formula & symmetry & case & functional & remark & result \\
\hline
clean (100) surface of germanium with p(2×2) ordering of buckled dimers & - & C atom (bonded to 2 C and Co, and to Ge of the surface) of intact adsorbed dicobalt hexacarbonyl tert-butylacetylene, 0.78 nm⁻² coverage & PBEsol ΔSCF on r2SCAN+rVV10 geometries & not checked against measurements; partly dissociated, with a bond stretched by over 18% & core-level C 1s binding-energy shift (relative to C bonded to 2 C and 2 Co in gaseous CCTBA) -1.75 eV \\
aqueous conversion of [Y(NH2O)(H2O)6]²⁺ (distorted dodecahedral, singlet, ligand bound by 1 O on N and 1 amine N) to [Y(NH2OH)(OH)(H2O)5]²⁺ (capped octahedral, singlet, ligand bound by 1 O on N, protonated at amine N) & - & balanced by liquid water; ligand, in any protonation state: hydroxylamine & LC-ωPBE-D3(BJ)/SMD//B3LYP-D4 with no outer waters & not checked against measurements & standard Gibbs energy change at 25 °C 3.1 kJ/mol \\
Ta2N & P-31m & diffusion of interstitial S, S sitting on an N site, N displaced, lowest-diffusivity direction, parallel to [001] & RPBE + harmonic transition-state theory on rescaled r2SCAN geometries and vibrations & not checked against measurements; the lowest interstitial has a host atom off its site, which may take a high barrier to reach; in the undisturbed crystal it would dissolve less, bind to vacancies more strongly and perhaps move faster; one saddle of the network is mostly a move of host atoms, with an assumed prefactor; most of the impurity would be trapped at vacancies, so a measured diffusivity would be lower; reaching this path from the most stable site may cost more & log10 of the diffusivity in m²/s (100 °C) -44.5; log10 of the diffusivity in m²/s (400 °C) -27.5; log10 of the diffusivity in m²/s (800 °C) -19.6; activation energy of diffusion (Arrhenius slope at 400 °C) 2.82 eV; log10 of the diffusion prefactor D0 in m²/s (400 °C) -6.3 \\
amorphous In-Ga oxide (In:Ga = 3:1) & - & Ga atom (bonded to 5 O at 1.88 to 1.99 Å), defect-free, quenched sample 8 & r2SCAN meta-GGA & such values missed their lab check; a learned potential made the glass; the sign means little, as η is near 1 & quadrupole coupling C_Q of ⁷¹Ga 14.1 MHz; field-gradient asymmetry η 0.94 \\
TaN & P-6m2 & freestanding 1.3-nm-thick (0001)-oriented thin film, conduction along [1-100] at 300 K, ordered array of 6.7 nitrogen adatoms per nm² on the upper face of 9 atomic layers ending in tantalum on both sides & r2SCAN meta-GGA & not checked against measurements; a slightly lower magnetic state may exist & ballistic conductance per width 6.85 G₀/nm; ballistic conductance per cross-sectional area 0.409 ×10¹⁵ S/m²; ratio to the bulk's ballistic conductance per area 11.4; ratio to the bulk's conductivity (at the same constant relaxation time) 9.57 \\
PdCl2 bulk phase & Pnnm & etch reaction PdCl2(s) + H2O(g) → PdCl(OH)(g) + HCl(g) & RPBE//r2SCAN+rVV10 & only r2SCAN+rVV10 has a lab check's verdict; another spin state is close in energy & overall reaction energy per atom removed 2.22 eV \\
amorphous ternary oxide containing gallium and zinc in a mole ratio of 1 to 1 & - & O atom (bonded to 1 Ga and 3 Zn; 2.42 Å from the defect) at interstitial H (charge -1; as H on metal; nearest metals Zn at 1.7 Å, Ga at 1.8 Å, Zn at 2.6 Å, Ga at 2.7 Å and Zn at 2.7 Å) & LAK on r2SCAN geometries & such values missed their lab check; a learned potential made the glass; usually not the lowest form at this charge & quadrupole coupling C_Q of ¹⁷O -3.50 MHz \\
alpha-Al2O3 & R-3c & V on Al's site, neutral, 2 unpaired electrons & r2SCAN meta-GGA & - & on-site force constant of V (softest direction) 23.8 eV/Å²; on-site force constant of V (intermediate direction) 27.7 eV/Å²; on-site force constant of V (stiffest direction) 27.7 eV/Å² \\
m-HfO2 & - & As_O center, threefold-coordinated O site, charge state +1, As relaxed off-site into an interstitial–vacancy-like configuration, free-carrier scattering neglected, defect concentration 1×10²⁰ cm⁻³ & r2SCAN + T-matrix and Boltzmann transport & this method missed its lab check on dopants that give free carriers; the defect's scattering is probably a little low; the host's anharmonic force constants fit less well than usual & mean phonon-defect scattering rate from the force-constant change alone (1.5 THz) 15 ns⁻¹; mean phonon-defect scattering rate from the force-constant change alone (2 THz) 61 ns⁻¹; mean phonon-defect scattering rate from the force-constant change alone (3 THz) 83 ns⁻¹; mean phonon-defect scattering rate from the force-constant change alone (4 THz) 93 ns⁻¹; mean phonon-defect scattering rate from the force-constant change alone (6 THz) 140 ns⁻¹; mean phonon-defect scattering rate from the force-constant change alone (8 THz) 130 ns⁻¹ \\
bare Ru(0001) & - & band of the symmetric Ru-O stretch of O bonded to three Ru (the higher in wavenumber of 2 such; one mode per cell) at the reacting site after the step RuO4 → RuO3* + O*, 1.0 nm² cell & DFT (PBEsol) & not checked against measurements; the product may have lower forms & infrared intensity (per cell, field normal to the surface) 1.4 km/mol \\
reaction Rh(acac)(CO)2* → Rh(acac)(CO)* + CO* on Rh(211) precovered with 7.3 CO per nm² & - & 1.78 nm² cell, acac: acetylacetonate & rev-vdW-DF2 & this method missed its lab check on clean surfaces' barriers; it binds differently on the clean surface & energy of the transition state less that on the clean surface, both relative to the gas 1.82 eV \\
a-InGaZnO (In:Ga:Zn = 2:3:1) & - & In atom (bonded to 6 O; 3.65 Å from the defect) at an O vacancy (charge 0; the missing O was bonded to 3 In; nearest metals In at 1.8 Å, In at 2.0 Å, In at 2.5 Å, Zn at 3.4 Å and Ga at 3.5 Å) & r2SCAN meta-GGA & such values missed their lab check, which had only other elements; a learned potential made the glass & quadrupole coupling C_Q of ¹¹⁵In 122 MHz; field-gradient asymmetry η 0.53 \\
Al2O3 on the Ga-terminated GaSb(001) surface & - & Ga atom (bonded to 2 O at 1.91 to 1.95 Å and 2 Sb at 2.67 to 2.73 Å; 0.8 Å into the GaSb from the interface) in a stack & HSE06 hybrid DFT & one small model of the interface & intrinsic-atomic-orbital (IAO) charge of Ga (ground state) 0.50 e \\
product complex of the gas-phase ligand exchange Rh(hfac)(CO)2 + SiH2I2 → RhI(CO)2 + SiH2IOC(CF3)(CHC(CF3)(O)) & - & singlet; hfac: hexafluoroacetylacetonate & PBE0-D3(BJ)//ωB97X-D3(BJ) & not checked against measurements & enthalpy at 298 K relative to the separated reactants -47.0 kJ/mol \\
MoF2(a) + H(a) → MoF(a) + HF(a) on Mo5Si3(110) (Si-terminated) & - & - & harmonic transition-state theory on optB88-vdW//rev-vdW-DF2 & the same calculation in rev-vdW-DF2 missed its lab check on barriers; the saddle is only one stage's, and another may be higher; DFT didn't follow the whole path & log10 of the forward rate constant in s⁻¹ (200 °C, per site at unit coverages) 0.6; log10 of the forward rate constant in s⁻¹ (300 °C, per site at unit coverages) 2.9; log10 of the forward rate constant in s⁻¹ (400 °C, per site at unit coverages) 4.4; log10 of the backward rate constant in s⁻¹ (300 °C, per site at unit coverages) 10.8 \\
Hf0.5Zr0.5O2 with the monoclinic P21/c structure, Pr acceptors on 18.8% of the cation sublattice, O-site vacancies (4.69%) providing charge compensation & - & cell and ions relaxed to zero stress, single Hf13Zr13Pr6O61 SQS cell & HSE06 on r2SCAN+rVV10 geometries & not checked against measurements; the polar phase is strongly distorted; the monoclinic phase is strongly distorted & energy relative to the polar Pca21 phase 14.5 meV per formula unit \\